When tetragonal Ni2Be6Si (I41/amd) is calculated with r2SCAN, the E_form is -0.26 eV atom⁻¹.

When cubic InN (Pa-3) is calculated with r2SCAN, the E_form is 0.14 eV atom⁻¹. Experimentally, InN (P63mc) has a formation enthalpy of -4.8 kcal/mol (298 K).